Relaxed structures from a DFT study of interstitial F at the C core of the 90° Shockley partial in SiC (F-43m)

They can include metastable forms and reference structures, such as a clean host or a free molecule. Learned potentials proposed many of the starting structures, and made any amorphous part.

The defect in the dipole's cell (C288FSi288, charge +1), relaxed in r2SCAN:
577
Lattice="15.0888 -15.1411 0.0158 16.9147 15.1411 -0.0209 0 0 12.3218" pbc="T T T"
C 19.138 -7.869 0.005
Si 15.61 -7.253 0.005
Si 20.906 -7.257 0.005
C 15.647 -5.362 0.008
C 20.929 -5.38 0.012
Si 22.7 -4.79 0.026
Si 6.601 -4.69 0.006
Si 17.433 -4.735 0.008
C 22.758 -2.899 0.025
C 27.843 -2.917 0.007
C 6.525 -2.801 0.003
C 12.197 -2.82 0.002
C 17.544 -2.843 0.009
Si 2.876 -2.194 0.008
Si 14.035 -2.196 0.008
Si 19.341 -2.223 0.001
C 2.616 -0.307 0.029
C 14.301 -0.313 0.012
Si 0.813 0.322 0
Si 16.099 0.324 0.003
Si 6.051 0.362 0.015
C 16.281 2.212 0.006
C 11.072 2.347 -0.003
Si 18.078 2.845 0.001
Si 12.823 2.899 0.005
C 18.155 4.733 0.005
C 23.543 4.731 -0.01
C 12.867 4.765 0.011
Si 9.344 5.387 -0.008
Si 14.629 5.378 0.008
Si 19.949 5.357 0.003
C 9.34 7.245 0.004
C 14.637 7.255 0.011
C 19.968 7.254 0.001
Si 11.102 7.857 0.029
Si 16.401 7.889 0.002
Si 21.755 7.896 -0.001
C 16.364 9.775 -0.003
C 21.731 9.794 -0.009
Si 12.829 10.356 0.008
Si 18.129 10.411 -0.009
C 18.031 12.299 -0.017
Si 10.915 0.502 0.142
C 11.076 9.728 0.06
Si 24.525 -2.315 0.151
C 25.103 -0.501 0.43
C 26.616 -0.488 1.248
Si 8.814 0.505 1.167
C 9.412 -2.73 1.448
C 13.048 -12.934 1.535
Si 14.814 -12.295 1.543
C 14.737 -10.406 1.543
C 20.031 -10.367 1.531
Si 11.137 -9.793 1.54
Si 16.506 -9.772 1.545
C 11.133 -7.879 1.54
C 16.491 -7.884 1.545
C 21.776 -7.881 1.543
Si 18.262 -7.253 1.546
Si 12.932 -7.25 1.544
C 18.295 -5.367 1.549
C 7.551 -5.293 1.542
C 12.968 -5.349 1.547
Si 9.369 -4.657 1.505
Si 14.773 -4.729 1.548
C 20.163 -2.861 1.549
Si 26.959 -2.317 1.548
Si 16.697 -2.205 1.546
Si 11.339 -2.149 1.528
C 22.262 -0.365 1.519
C 16.953 -0.318 1.54
Si 18.777 0.312 1.515
Si 30.169 0.313 1.504
Si 23.983 0.401 1.472
C 3.261 2.229 1.53
C 13.649 2.221 1.546
C 18.967 2.198 1.537
C 24.365 2.216 1.537
C 8.449 2.319 1.467
Si 20.796 2.803 1.532
Si 26.281 2.76 1.506
Si 4.983 2.903 1.515
Si 10.2 2.947 1.528
Si 15.424 2.851 1.547
C 15.496 4.737 1.547
C 20.852 4.705 1.544
C 26.248 4.685 1.519
C 10.22 4.796 1.542
Si 6.697 5.4 1.51
Si 11.989 5.381 1.549
Si 17.274 5.37 1.543
C 17.291 7.259 1.542
C 22.668 7.258 1.541
Si 19.071 7.893 1.538
C 19.042 9.788 1.533
Si 15.463 10.396 1.536
Si 20.821 10.434 1.531
C 15.368 12.282 1.522
Si 17.109 12.931 1.52
C 16.883 14.822 1.514
Si 23.547 -7.294 1.556
Si 7.546 -7.223 1.551
C 23.539 -5.439 1.568
Si 20.069 -4.756 1.551
Si 25.283 -4.815 1.639
C 3.825 -2.811 1.551
C 14.882 -2.835 1.552
Si 21.945 -2.278 1.556
Si 5.611 -2.142 1.565
C 5.337 -0.256 1.611
C 11.759 -0.298 1.593
Si 3.482 0.344 1.56
Si 13.502 0.33 1.564
Si 22.655 5.34 1.552
C 11.988 7.246 1.562
Si 13.748 7.874 1.551
C 13.713 9.752 1.552
C 25.233 -2.943 1.743
C 9.094 -0.276 2.894
F 24.71 0.102 2.89
Si 8.602 -2.102 3.02
C 29.262 -0.335 3.005
Si 21.382 0.265 3.028
Si 27.376 0.258 2.953
C 27.219 2.159 3.038
Si 29.025 2.816 3.046
Si 7.578 2.946 3.015
C 7.58 4.801 3.045
C 15.713 -12.927 3.082
Si 17.464 -12.288 3.088
C 12.045 -10.424 3.078
C 17.393 -10.404 3.085
Si 13.832 -9.784 3.082
Si 19.148 -9.765 3.081
C 8.442 -7.882 3.087
C 13.822 -7.888 3.083
C 19.129 -7.892 3.086
Si 15.606 -7.259 3.085
Si 20.892 -7.283 3.086
Si 10.238 -7.228 3.078
C 15.645 -5.367 3.086
C 20.896 -5.423 3.095
C 10.257 -5.301 3.067
Si 22.66 -4.865 3.102
Si 12.081 -4.703 3.086
Si 17.428 -4.74 3.088
Si 6.653 -4.634 3.088
C 22.644 -3.028 3.11
C 27.839 -2.896 3.1
C 12.166 -2.804 3.097
C 17.536 -2.849 3.087
C 6.647 -2.668 3.088
Si 2.867 -2.197 3.084
Si 14.024 -2.19 3.094
Si 19.322 -2.233 3.084
C 2.623 -0.306 3.082
C 14.3 -0.307 3.116
C 19.591 -0.341 3.079
Si 0.823 0.323 3.063
Si 10.865 0.347 3.094
Si 16.105 0.325 3.093
C 21.672 2.138 3.113
C 11.015 2.238 3.063
C 16.287 2.212 3.083
C 5.823 2.352 3.067
Si 18.084 2.843 3.079
Si 12.789 2.855 3.08
C 12.846 4.736 3.087
C 18.16 4.735 3.08
C 23.549 4.678 3.112
Si 25.355 5.332 3.073
Si 9.342 5.397 3.077
Si 14.618 5.363 3.086
Si 19.956 5.361 3.081
C 14.629 7.245 3.088
C 9.338 7.253 3.087
C 19.978 7.264 3.076
Si 11.106 7.848 3.105
Si 16.396 7.883 3.081
Si 21.771 7.91 3.078
C 11.087 9.706 3.133
C 16.36 9.77 3.075
C 21.763 9.831 3.07
Si 12.826 10.361 3.095
Si 18.124 10.407 3.07
C 18.025 12.296 3.059
Si 14.462 12.918 3.052
Si 6.016 0.501 3.213
Si 23.536 2.758 3.151
Si 24.316 -2.393 3.359
Si 8.107 0.511 4.251
C 23.615 -0.761 4.424
C 13.031 -12.941 4.609
Si 14.806 -12.302 4.619
C 14.731 -10.412 4.623
C 20.028 -10.366 4.631
Si 11.146 -9.784 4.621
Si 16.501 -9.778 4.625
C 11.137 -7.876 4.617
C 16.484 -7.892 4.626
C 21.776 -7.885 4.626
Si 12.933 -7.25 4.622
Si 18.252 -7.265 4.626
Si 23.545 -7.294 4.645
Si 7.544 -7.229 4.629
C 12.97 -5.353 4.621
C 18.275 -5.386 4.631
C 7.549 -5.3 4.627
Si 20.043 -4.792 4.636
Si 9.365 -4.662 4.62
Si 14.772 -4.732 4.626
C 20.093 -2.916 4.642
C 3.808 -2.831 4.618
C 14.884 -2.842 4.627
C 9.403 -2.734 4.618
Si 21.845 -2.407 4.64
Si 26.962 -2.283 4.641
Si 16.693 -2.207 4.627
Si 5.576 -2.144 4.624
C 22.228 -0.535 4.577
C 26.698 -0.397 4.564
C 16.944 -0.321 4.625
Si 3.42 0.335 4.641
Si 18.74 0.317 4.617
Si 30.154 0.308 4.558
C 3.254 2.228 4.617
C 13.637 2.221 4.625
C 18.948 2.204 4.622
C 8.439 2.32 4.551
Si 15.421 2.847 4.622
Si 20.767 2.824 4.63
Si 26.332 2.796 4.617
Si 4.978 2.907 4.618
Si 10.194 2.9 4.601
C 15.493 4.734 4.624
C 20.84 4.719 4.623
C 26.271 4.702 4.61
C 10.216 4.767 4.612
Si 22.647 5.343 4.637
Si 6.698 5.395 4.596
Si 11.983 5.369 4.629
Si 17.273 5.366 4.621
C 11.986 7.236 4.641
C 17.289 7.255 4.619
C 22.664 7.258 4.621
Si 13.747 7.866 4.629
Si 19.069 7.888 4.616
C 13.715 9.742 4.627
C 19.037 9.78 4.609
Si 15.463 10.395 4.613
Si 20.815 10.424 4.608
C 15.369 12.285 4.596
Si 17.111 12.931 4.595
C 16.888 14.824 4.575
C 23.542 -5.436 4.655
Si 25.305 -4.853 4.7
Si 11.295 -2.153 4.652
C 5.165 -0.282 4.678
C 11.577 -0.269 4.697
Si 13.436 0.34 4.651
C 24.536 2.112 4.729
C 25.29 -3.006 4.779
Si 25.002 0.261 5.143
C 7.827 -0.283 5.96
C 10.271 -5.328 6.147
Si 8.32 -2.136 6.091
C 19.59 -0.338 6.139
C 29.371 -0.345 6.116
Si 27.585 0.247 6.083
Si 21.411 0.288 6.139
C 27.261 2.146 6.149
C 5.874 2.255 6.143
Si 29.043 2.827 6.142
Si 7.588 2.931 6.103
C 7.579 4.787 6.131
Si 18.128 10.41 6.149
C 18.032 12.298 6.139
Si 14.478 12.901 6.14
C 15.708 -12.928 6.161
Si 17.458 -12.287 6.167
C 12.05 -10.418 6.162
C 17.393 -10.4 6.166
Si 13.835 -9.78 6.165
Si 19.147 -9.748 6.163
C 8.441 -7.882 6.169
C 13.82 -7.885 6.165
C 19.134 -7.873 6.167
Si 15.605 -7.258 6.167
Si 20.904 -7.265 6.168
Si 10.24 -7.24 6.158
C 15.64 -5.366 6.17
C 20.924 -5.389 6.176
Si 22.7 -4.808 6.2
Si 6.601 -4.692 6.166
Si 12.089 -4.715 6.162
Si 17.423 -4.74 6.172
C 22.744 -2.919 6.202
C 27.851 -2.924 6.173
C 6.525 -2.802 6.162
C 12.195 -2.823 6.162
C 17.524 -2.848 6.174
Si 2.876 -2.194 6.165
Si 14.031 -2.198 6.167
Si 19.31 -2.227 6.178
C 2.618 -0.308 6.186
C 14.295 -0.314 6.168
Si 0.815 0.321 6.155
Si 16.091 0.323 6.159
Si 6.051 0.361 6.175
C 16.277 2.21 6.164
C 21.666 2.166 6.153
C 11.072 2.346 6.156
Si 18.074 2.845 6.162
Si 23.526 2.76 6.218
Si 12.823 2.898 6.165
C 18.152 4.734 6.163
C 23.543 4.682 6.177
C 12.867 4.764 6.17
Si 25.349 5.332 6.154
Si 9.344 5.382 6.152
Si 14.629 5.377 6.167
Si 19.946 5.359 6.163
C 9.34 7.237 6.164
C 14.636 7.254 6.168
C 19.966 7.255 6.158
Si 11.107 7.841 6.189
Si 16.4 7.888 6.16
Si 21.755 7.892 6.159
C 11.087 9.702 6.221
C 16.364 9.774 6.154
C 21.731 9.792 6.15
Si 12.833 10.347 6.171
Si 10.915 0.5 6.301
Si 24.533 -2.335 6.361
C 25.125 -0.491 6.881
Si 8.814 0.504 7.328
C 26.635 -0.503 7.505
C 9.411 -2.73 7.608
C 8.449 2.317 7.628
C 13.056 -12.936 7.693
Si 14.818 -12.295 7.702
C 14.738 -10.406 7.703
C 20.031 -10.369 7.692
Si 11.132 -9.801 7.704
Si 16.506 -9.773 7.706
C 11.129 -7.885 7.702
C 16.49 -7.886 7.706
C 21.776 -7.886 7.704
Si 12.929 -7.253 7.706
Si 18.26 -7.255 7.708
Si 23.548 -7.303 7.719
Si 7.544 -7.225 7.711
C 23.546 -5.454 7.732
C 12.965 -5.352 7.708
C 18.289 -5.371 7.71
C 7.55 -5.294 7.702
Si 20.062 -4.761 7.715
Si 9.368 -4.658 7.665
Si 14.768 -4.731 7.711
C 20.143 -2.873 7.712
C 3.825 -2.811 7.71
C 14.873 -2.837 7.715
Si 21.915 -2.28 7.729
Si 26.986 -2.343 7.728
Si 11.338 -2.15 7.689
Si 16.684 -2.206 7.713
Si 5.611 -2.142 7.725
C 22.163 -0.386 7.668
C 16.922 -0.318 7.703
Si 3.483 0.343 7.719
Si 13.501 0.329 7.725
Si 18.73 0.315 7.688
Si 30.192 0.311 7.659
C 3.26 2.228 7.689
C 13.648 2.22 7.707
C 18.951 2.202 7.7
Si 26.273 2.731 7.698
Si 20.779 2.821 7.708
Si 4.983 2.902 7.676
Si 10.2 2.944 7.689
Si 15.423 2.85 7.707
C 15.495 4.736 7.707
C 20.841 4.718 7.704
C 26.242 4.668 7.687
C 10.22 4.793 7.704
Si 22.649 5.34 7.716
Si 6.697 5.397 7.672
Si 11.99 5.376 7.711
Si 17.272 5.37 7.704
C 11.991 7.238 7.725
C 17.29 7.26 7.701
C 22.665 7.259 7.7
Si 13.75 7.868 7.712
Si 19.069 7.894 7.697
C 13.718 9.744 7.712
C 19.041 9.789 7.692
Si 15.467 10.392 7.696
Si 20.82 10.435 7.689
C 15.377 12.277 7.681
Si 17.116 12.929 7.678
C 16.898 14.82 7.669
Si 25.298 -4.852 7.797
C 5.337 -0.256 7.771
C 11.759 -0.299 7.753
C 24.374 2.113 7.801
C 25.275 -3.005 7.894
Si 23.909 0.24 8.057
C 9.094 -0.276 9.055
Si 27.457 0.268 9.099
C 15.717 -12.926 9.241
Si 17.467 -12.287 9.249
C 12.054 -10.418 9.24
C 17.396 -10.402 9.245
Si 13.838 -9.779 9.242
Si 19.15 -9.763 9.242
C 8.442 -7.877 9.247
C 13.825 -7.885 9.244
C 19.132 -7.889 9.246
Si 15.608 -7.256 9.246
Si 20.895 -7.278 9.246
Si 10.238 -7.225 9.238
C 15.645 -5.365 9.248
C 10.257 -5.299 9.228
Si 12.081 -4.702 9.248
Si 17.429 -4.737 9.25
Si 6.652 -4.631 9.248
C 17.533 -2.848 9.249
C 6.647 -2.666 9.249
Si 2.869 -2.197 9.245
Si 19.32 -2.225 9.25
Si 8.602 -2.102 9.181
C 2.628 -0.306 9.243
C 19.545 -0.334 9.232
C 29.31 -0.337 9.159
Si 0.83 0.323 9.223
Si 21.336 0.273 9.2
C 11.016 2.237 9.225
C 16.282 2.213 9.247
C 27.256 2.167 9.202
C 5.822 2.351 9.228
Si 18.078 2.846 9.243
Si 29.043 2.825 9.207
Si 7.578 2.945 9.177
Si 12.789 2.854 9.243
C 18.156 4.738 9.243
C 7.58 4.8 9.206
Si 25.352 5.34 9.233
Si 9.343 5.395 9.24
Si 14.618 5.362 9.248
Si 19.95 5.368 9.242
C 19.975 7.271 9.237
Si 16.397 7.882 9.243
Si 21.768 7.918 9.235
C 16.361 9.769 9.238
C 21.761 9.837 9.228
Si 18.126 10.407 9.232
C 18.028 12.296 9.221
Si 14.479 12.913 9.213
C 20.904 -5.418 9.253
Si 22.669 -4.851 9.261
C 22.677 -3.021 9.258
C 27.864 -2.916 9.266
C 12.164 -2.804 9.26
Si 14.021 -2.19 9.258
C 14.295 -0.307 9.282
Si 10.866 0.347 9.256
Si 16.097 0.325 9.261
C 21.655 2.162 9.258
Si 23.53 2.778 9.322
C 12.847 4.735 9.251
C 23.542 4.697 9.273
C 9.34 7.249 9.251
C 14.63 7.243 9.251
Si 11.11 7.841 9.27
C 11.097 9.693 9.299
Si 12.836 10.348 9.26
Si 24.359 -2.353 9.431
Si 6.015 0.501 9.374
C 23.841 -0.514 9.873
Si 8.107 0.511 10.412
C 22.315 -0.499 10.581
C 26.779 -0.376 10.655
Si 30.174 0.311 10.72
C 8.439 2.321 10.712
C 16.9 14.824 10.738
C 13.045 -12.936 10.769
Si 14.814 -12.298 10.78
C 14.737 -10.408 10.784
C 20.03 -10.364 10.792
Si 11.156 -9.771 10.779
Si 16.506 -9.774 10.786
C 11.143 -7.866 10.777
C 16.49 -7.886 10.787
C 21.779 -7.88 10.787
Si 18.259 -7.256 10.786
Si 23.548 -7.286 10.804
Si 7.544 -7.219 10.787
Si 12.938 -7.244 10.783
C 18.288 -5.375 10.789
C 23.547 -5.429 10.812
C 7.55 -5.293 10.787
C 12.974 -5.349 10.783
Si 20.06 -4.769 10.79
Si 25.305 -4.829 10.848
Si 9.366 -4.658 10.78
Si 14.776 -4.728 10.788
C 20.137 -2.892 10.79
C 3.808 -2.829 10.78
C 14.888 -2.839 10.79
C 9.404 -2.731 10.78
Si 21.906 -2.33 10.777
Si 26.972 -2.274 10.783
Si 11.295 -2.152 10.814
Si 16.698 -2.204 10.791
Si 5.576 -2.143 10.786
C 5.164 -0.281 10.841
C 16.946 -0.318 10.795
Si 3.42 0.335 10.804
Si 13.436 0.341 10.817
Si 18.745 0.318 10.778
C 3.254 2.229 10.78
C 13.636 2.222 10.789
C 18.947 2.207 10.784
Si 15.421 2.848 10.786
Si 20.767 2.829 10.778
Si 26.351 2.825 10.767
Si 4.979 2.909 10.78
Si 10.194 2.901 10.763
C 15.493 4.735 10.788
C 20.838 4.728 10.783
C 26.283 4.725 10.765
C 10.216 4.767 10.775
Si 6.699 5.398 10.757
Si 11.983 5.37 10.794
Si 17.273 5.367 10.784
Si 22.639 5.373 10.784
C 11.987 7.238 10.809
C 17.29 7.256 10.783
C 22.66 7.279 10.776
Si 13.749 7.865 10.794
Si 19.069 7.89 10.779
C 13.719 9.738 10.795
C 19.037 9.782 10.772
Si 15.465 10.395 10.778
Si 20.815 10.426 10.77
C 15.374 12.285 10.762
Si 17.115 12.932 10.76
C 25.285 -2.976 10.899
C 11.577 -0.268 10.86
C 24.565 2.161 10.854
Si 25.041 0.27 11.008
C 7.827 -0.282 12.122
Si 21.519 0.268 12.215
Si 27.592 0.273 12.2
C 15.709 -12.926 12.326
Si 17.459 -12.285 12.33
C 12.057 -10.408 12.321
C 17.395 -10.397 12.327
Si 13.84 -9.774 12.325
Si 19.148 -9.744 12.324
C 8.445 -7.867 12.327
C 13.826 -7.88 12.325
Si 10.245 -7.231 12.318
C 10.274 -5.322 12.308
Si 12.092 -4.711 12.323
Si 8.32 -2.135 12.253
C 19.654 -0.337 12.282
C 29.374 -0.337 12.27
C 21.693 2.168 12.291
C 27.274 2.168 12.294
C 5.874 2.257 12.305
Si 23.535 2.839 12.306
Si 29.052 2.837 12.298
Si 7.588 2.934 12.264
C 7.579 4.791 12.292
Si 25.357 5.355 12.305
Si 14.472 12.909 12.3
